Computed values

HISS run on O interstitial near the interfaces of a HfO₂/SiO₂/Si(110) gate stack, 0.0 Å into the amorphous SiO2 from interface 1, the upper (110) face of Si against SiO2, bonded to 2 Si at charge +2, bonded to 2 Si at charge 0, Fermi level at the VBM of Si, against O2 molecules (remark: one site in one model; not checked against measurements) finished: defect formation energy in charge state 0 = -4.42 eV
RPBE run on Cu substituting for Al at the coincidence interface of NiAl(110) with Si-terminated 3C-SiC(111), one solute atom per 1.16 nm², matched at 10:14 surface cells, rotated by 10.9°, SiC strained by 1.4% and -0.6% (remark: the same calculation in r2SCAN missed its lab check; an idealized interface, with no sites tried inside the SiC; includes a transfer of charge that parted faces wouldn't have) finished: solute-induced change in the work of separation per solute atom in the Rice-Wang model, solute on the SiC side after fracture (negative = embrittling) = 1.38 eV
r²SCAN+rVV10//rev-vdW-DF2 run on Si₂H₆* dissociation to 2 SiH₃* on Mo₃Si(110) (Si-terminated) with a preadsorbed CO coverage of 3.0 nm⁻², surface cell area 1.35 nm² (remark: the same calculation in rev-vdW-DF2 missed its lab check on clean surfaces' barriers; the clean surface's value is doubtful) finished: transition-state energy relative to that on the clean surface, both referenced to the gas phase = 0.02 eV
transition-state theory with Eckart tunneling on r²SCAN-D4//ωB97X-D3(BJ) run on gas-phase abstraction Ti(N(CH3)2)2Cl2 + H → Ti(CH3NCH2)(N(CH3)2)Cl2 + H2 (remark: not checked against measurements) finished: log10 k at 100 °C (high-pressure limit, k in cm³ molecule⁻¹ s⁻¹) = -9.3, log10 k at 200 °C (high-pressure limit, k in cm³ molecule⁻¹ s⁻¹) = -9.6, log10 k at 300 °C (high-pressure limit, k in cm³ molecule⁻¹ s⁻¹) = -9.8, log10 k at 400 °C (high-pressure limit, k in cm³ molecule⁻¹ s⁻¹) = -9.9
r²SCAN+rVV10 on rev-vdW-DF2 geometries run on pristine (111) facet of Al, ordered monolayer of the thiol C2H6S (R-SH → RS* + ½ H2, R = ethyl), packing density 4.15 molecules/nm², 2 per supercell (remark: not checked against measurements; a thicker slab binds a little more weakly) finished: reaction energy per molecule relative to the uncoated surface and gas-phase molecules (negative = favorable) = -1.21 eV
rev-vdW-DF2 run on the reaction IrCl3* + Si* → IrCl2* + SiCl* on Ir(111) precovered with 7.8 Si per nm², 1.03 nm² cell (remark: this method missed its lab check on clean surfaces' barriers; the surface itself rearranges; a pose with a barely broken bond is lower; an adsorbed state may be short-lived; it may split as it lands; only an estimate, as no saddle converged; the top lies below the separated reactants or products) finished: activation barrier with respect to the separately adsorbed reactants = -0.14 eV
one-shot HSE06 on r²SCAN+rVV10 orbitals and geometries run on β-Ga₂O₃(2̄01) slab in vacuum (6 cation layers, bulk space group C2/m), indexed on a 12.2 × 3.0 × 5.8 Å cell, 2×1 supercell, 2 extra O per face bound as peroxide, per 45 Å² cell (remark: not checked against measurements; the k-mesh can miss a band edge) finished: electron affinity (EA) based on the bulk conduction band edge, averaged over the top and bottom surfaces = 6.50 eV
HSE06 on r²SCAN geometries run on amorphous In-Ga oxide (In:Ga = 1:1), Ga atom (neighbours O at 1.84, 1.88 and 1.92 Å; H at 1.55 Å; nearest metal In at 3.02 Å; 1.55 Å from the defect) at interstitial H (charge -1; as H on metal; nearest metals Ga at 1.5 Å, In at 2.3 Å, Ga at 3.2 Å, In at 3.3 Å and Ga at 3.3 Å) (remark: such values missed their lab check; a learned potential made the glass; usually not the lowest form at this charge) finished: ⁷¹Ga quadrupole coupling constant (C_Q) = -30.3 MHz, electric field gradient asymmetry parameter = 0.59
r²SCAN with a full core hole run on amorphous In-Ga oxide (In:Ga = 1:2), O atom (neighbours Ga at 1.81 Å (which has 4 O), Ga at 1.89 Å (6 O), In at 2.03 Å (5 O); 2.52 Å from the defect) at an O vacancy (charge 0; the missing O was bonded to 2 In and 2 Ga; nearest metals Ga at 1.8 Å, In at 1.8 Å, Ga at 2.2 Å, In at 2.8 Å and Ga at 3.5 Å), 1 eV broadening, energy scale calibrated to ZnO's measured peak (remark: such values missed their lab check; a learned potential made the glass; includes a lasting rearrangement of the glass) finished: photon energy at which the O K-edge absorption cross section first reaches 0.25 Mb = 532.10 eV, O K-edge XAS intensity-weighted average energy (IWAE, 528–548 eV) = 539.16 eV, position of the 1st of 2 absorption peaks at the O K edge = 534.4 eV, hν at the 2nd of 2 O K-edge absorption maxima = 538.8 eV
HSE06 hybrid DFT run on anatase TiO₂, Mn_Ti defect, charge q = +1, electron spin 2, symmetry ≈ Cs (remark: a lower, rearranged state exists; a state with opposed spins is lower; the ground state is unsure) finished: summed spin population Σρ(Mn) = 2.84 electrons, summed spin population Σρ(O) = 1.16 electrons, summed spin population Σρ(Ti) = 0.00 electrons
r²SCAN+rVV10 run on monoclinic ZrO₂, space group P21/c, with Si on 3.12% and Sn on 3.12% of cation sites, cell and ions relaxed to zero stress, single Zr₃₀SiSnO₆₄ SQS cell finished: mass density = 5.765 g/cm³, effective polar phonon frequency = 352 cm⁻¹
DD-PBE0 on r²SCAN geometries run on an extra Zn atom in amorphous SiBCN with 8% H, charge 0, mean over cells' lowest sites (remark: not checked against measurements; the glass is a bond-switching model; the guest binds to a flaw of the glass in some cells; the glass settled further in some cells) finished: incorporation energy relative to an isolated Zn atom = -2.17 eV
r2SCAN meta-GGA run on amorphous In-Ga-Zn oxide (In:Ga:Zn = 1:3:6), O atom (bonded to 1 Ga and 3 Zn; 3.45 Å from the defect) at interstitial H (charge -1; as a hydroxyl; nearest metals Zn at 2.6 Å, Zn at 2.7 Å, Zn at 2.9 Å, Ga at 3.0 Å and In at 3.2 Å) (remark: not checked against measurements; a learned potential made the glass; it may ionize in a larger cell; metals trap two of the electrons, and in HSE06 such forms are almost never as stable as charge +1; without the cell's charged background, about 0.2 eV higher per unit of positive charge; with the core hole its sign may differ) finished: initial-state O 1s core-level shift (CLS) from the mean O binding energy in the defect-free film = 0.26 eV, ΔEB(O 1s, initial state) with respect to the same site in the defect-free cell = -0.05 eV
PBEsol on HSE06 geometries run on ZB GaAs, V_As-Mg_Ga complex, charge +1, spin 1/2, about C3v symmetry, nucleus: As with 4 Ga at 2.44 to 2.47 Å, 6.01 Å from the atom with the most spin, mean of 3 alike (remark: this charge is never the stable one; not fully relaxed; rough, as it's sensitive to the k-mesh) finished: CQ(⁷⁵As) = 15.3 MHz
r2SCAN meta-GGA run on amorphous In-Ga-Zn oxide (In:Ga:Zn = 2:1:3), Zn atom (bonded to 3 O; to 4 O without the defect; 2.73 Å from the defect) at interstitial H (charge -1; as a hydroxyl; nearest metals Zn at 2.5 Å, In at 2.7 Å, Zn at 2.7 Å, Zn at 2.8 Å and In at 3.1 Å) (remark: not checked against measurements; a learned potential made the glass; metals trap two of the electrons, and in HSE06 such forms are almost never as stable as charge +1; includes a lasting rearrangement of the glass; without the cell's charged background, about 0.2 eV higher per unit of positive charge; with the core hole its sign may differ) finished: initial-state Zn 1s core-level shift (CLS) from the mean Zn binding energy in the defect-free film = 0.72 eV, ΔEB(Zn 1s, initial state) with respect to the same site in the defect-free cell = 0.53 eV
r2SCAN meta-GGA run on Mn at the Ir(111)/TaN(0001) coincidence interface with N-terminated WC-type TaN, on the most loosely packed Ir site, 1.02 nm²/solute, 16:13 matched surface cells, rotated 13.9°, TaN strained by 2.7%/2.7% (remark: not checked against measurements; an idealized interface, with no sites tried inside the TaN) finished: E_seg vs. substitutional solute in bulk Ir (E_seg < 0: segregation favored) = -0.78 eV
r²SCAN with semicore states run on amorphous In-Ga-Zn oxide (In:Ga:Zn = 5:1:6), defect-free (remark: such values missed their lab check; a learned potential made the glass) finished: mean absolute C_Q(¹⁷O), avg. of 7 quenched samples = 2.94 MHz, mean ¹⁷O QCC magnitude (C_Q, lowest of 7 quenched configurations) = 2.65 MHz, mean ¹⁷O QCC magnitude (C_Q, highest of 7 quenched configurations) = 3.05 MHz, 1σ of the mean absolute ¹⁷O C_Q over 7 quenched samples = 0.15 MHz, average absolute ⁶⁷Zn quadrupole coupling constant C_Q over 7 quenched models = 21.5 MHz, minimum mean magnitude of the ⁶⁷Zn nuclear quadrupole coupling constant C_Q over 7 quenched samples = 20.7 MHz
rev-vdW-DF2//r²SCAN+rVV10 run on α-AlF₃(011̄2) plus one AlF₃ unit, ligand transfer F* + Zn(acac)2 → acac* + ZnF(acac), which hands acac to the added Al atom (originally bonded to 5 F), 1.92 nm² surface cell (remark: not checked against measurements; the product has a lower form) finished: energy of the separated products relative to the separated reactants = 0.21 eV
LAK on r²SCAN geometries run on amorphous In-Ga oxide (In:Ga = 2:1), O atom (bonded to 3 In and 1 Ga; to 2 In and 1 Ga without the defect; 3.01 Å from the defect) at an O vacancy holding two H (charge 0; as two H on metals; the missing O was bonded to 2 In and 2 Ga; nearest metals Ga at 2.0 Å, Ga at 2.0 Å, In at 2.6 Å, In at 2.6 Å and Ga at 3.5 Å) (remark: such values missed their lab check; a learned potential made the glass) finished: ¹⁷O C_Q = 3.62 MHz
r2SCAN meta-GGA run on single-layer MoS₂ in which S has been replaced by F at a density of 1.4 per square nanometre, recoil ejection of F from the surface, T = 0 K, cell area A = 1.40 nm², outward recoil ⊥ surface, F bound to 3 substrate Mo atoms, height −0.27 Å relative to the topmost atom finished: mean F-Mo bond length between it and the substrate before the kick = 2.31 angstrom, Bader charge on the kicked F atom before the kick = -0.69 e, average net atomic charge (Bader) per Mo atom bonded to it before the recoil is applied = 1.19 e
RPBE on rescaled rev-vdW-DF2 geometries run on Sn_Ru in Ru(101̄1) (site depth 4.4 Å) (remark: the same calculation in rev-vdW-DF2 missed its lab check on pure metals) finished: energy to substitute tin for ruthenium, with solid α-tin and solid ruthenium as reservoirs = 0.80 eV
rev-vdW-DF2 run on supported 2-atom Pt cluster on hydroxylated m-HfO₂(1̄11) bearing 2.3 terminal and 2.3 bridging OH groups per square nanometre, lowest-energy structure found, unreacted with the surface (remark: the same calculation in r2SCAN+rVV10 missed its lab check; rests on an intact structure that is metastable against reacting with the surface; the program warned about an electronic state) finished: per-atom atomisation energy of the adsorbed cluster into gas-phase atoms, leaving the clean slab = 3.37 eV
RPBE//rev-vdW-DF2 run on RuH₂(PF₃)₄ on CH₃-covered, Al-terminated RuAl(100) (CH₃ coverage 2.5 nm⁻²), surface cell area 1.61 nm² (remark: the same calculation in rev-vdW-DF2 missed its lab check on clean surfaces; an adsorbed state may be short-lived) finished: binding energy to the surface (negative if bound) = 0.38 eV
RPBE//rev-vdW-DF2 run on surface reaction SiF₃_ads → SiF₂_ads + F_ads on single-crystal Rh(100) finished: reaction barrier measured from the adsorbed reactant = 1.29 eV
r2SCAN meta-GGA run on BN (No. 216), V_N defect, net magnetization 0 μB (q = +1), 1 μB (q = 0) (remark: such values missed their lab check) finished: Franck–Condon relaxation energy in charge state +1 after a vertical transition from charge state 0 = 1.02 eV, HR factor, q = +1, starting at the q = 0 geometry = 12, accepting-mode phonon energy ħΩ for charge state +1, along the +1/0 configuration coordinate = 80 meV, Franck–Condon relaxation energy in charge state 0 after a vertical transition from charge state +1 = 0.70 eV, HR factor, q = 0, starting at the q = +1 geometry = 9.0, accepting-mode phonon energy ħΩ for charge state 0, along the +1/0 configuration coordinate = 68 meV
rev-vdW-DF2 run on pristine (0001) facet of Re, ordered monolayer of the phosphonic acid C10H6F17O3P (R-PO(OH)2 → RPO3H* + ½ H2, R = 1H,1H,2H,2H-perfluorodecyl), packing density 3.05 molecules/nm², 1 per supercell finished: count of tail torsion angles in the gauche state = 0 per cell, average number of molecule–surface bonds = 3 per molecule, average adsorbate–substrate bond length d(O–Re) = 2.33 angstrom
PBEsol ΔSCF on HSE06 geometries run on all-amorphous HfO₂-on-InGa₃Zn₂O₈ stack, O atom (bonded to 1 H at 0.97 Å, 1 Ga at 1.95 Å, 1 Hf at 2.25 Å and 1 In at 2.29 Å; bonded to the added H; 2.0 Å into the amorphous InGa3Zn2O8 from the interface) at a Ga vacancy with added 3 H (charge 0; 2.5 Å into the amorphous InGa3Zn2O8 from the interface) in a stack (remark: atoms' shifts narrowly missed their lab check; one small model of the interface) finished: O 1s XPS peak shift toward higher binding energy from the average position inside the amorphous InGa₃Zn₂O₈ before the defect is introduced = 1.02 eV, oxygen 1s chemical shift excluding final-state screening, referred to the average photoemission line inside the amorphous InGa₃Zn₂O₈ film without the defect = 0.31 eV, final-state term in ΔEB(O 1s), taking the interior mean of the defect-free amorphous InGa₃Zn₂O₈ as zero = 0.71 eV
transition-state theory on RPBE with r²SCAN+rVV10's prefactor run on single cobalt adatom on Ta(110) whose surface layer is a quarter W (remark: not checked against measurements; functionals disagree on its spin; the added element's arrangement is assumed) finished: site-to-site jump frequency per path along the easiest direction at 25 °C = 0.26 s⁻¹, site-to-site jump frequency per path along the easiest direction at 100 °C = 110 s⁻¹, site-to-site jump frequency per path along the easiest direction at 250 °C = 110000 s⁻¹, site-to-site jump frequency per path along the easiest direction at 400 °C = 4.9e+06 s⁻¹
r2SCAN meta-GGA run on non-crystalline In–Ga–Zn oxide with [In]:[Ga]:[Zn] = 1:1:2, Zn atom (bonded to 4 O and 1 H; to 4 O without the defect; 1.85 Å from the defect) at an O vacancy holding two H (charge 0; as two H on metals; the missing O was bonded to 1 Ga and 2 Zn; nearest metals Ga at 1.9 Å, Zn at 1.9 Å, Zn at 2.1 Å, Zn at 3.1 Å and Ga at 3.3 Å) (remark: such values missed their lab check; a learned potential made the glass) finished: ⁶⁷Zn NMR quadrupolar coupling parameter C_Q = 12.1 MHz, electric field gradient asymmetry parameter = 0.57
r²SCAN molecular dynamics run on Si(100)-(2×1) surface with one OH and one H per dimer (all OH on one side of the dimer row) after substitution of F for OH at 3.4 sites/nm², recoil ejection of SiF from the surface, single trajectory, recoil energy 8.666 eV, whole SiF group kicked along the outward surface normal, 3 Si–Si bonds to the surface, group's Si atom 1.51 Å below the topmost atom, 1.18 nm² cell, 0 K finished: increase in potential energy at t = 8.8 fs = 0.97 eV, increase in potential energy at t = 19.3 fs = 3.01 eV, increase in potential energy at t = 29.8 fs = 4.53 eV, increase in potential energy at t = 44.8 fs = 5.39 eV, increase in potential energy at t = 61.3 fs = 5.67 eV, increase in potential energy at t = 79.3 fs = 6.29 eV
DD-r²SCAN run on cubic AsB (#216), Cu incorporated on the B sublattice, spin state with total moment 1 μB for defect charge -1 and 0 μB for defect charge -2 finished: total mass-weighted distortion ΔQ (-1/-2) = 1.25 amu^½ Å, maximum atomic displacement between charge states -1 and -2 = 0.06 angstrom
r2SCAN meta-GGA run on In₂O₃ (amorphous), O atom (bonded to 3 In; 2.67 Å from the defect) at interstitial H (charge -1; as H on metal; nearest metals In at 1.9 Å, In at 2.1 Å, In at 2.9 Å, In at 3.3 Å and In at 3.4 Å) (remark: not checked against measurements; a learned potential made the glass; usually not the lowest form at this charge; without the cell's charged background, about 0.2 eV higher per unit of positive charge; with the core hole its sign may differ) finished: initial-state O 1s core-level shift (CLS) from the mean O binding energy in the defect-free film = -0.13 eV, ΔEB(O 1s, initial state) with respect to the same site in the defect-free cell = 0.10 eV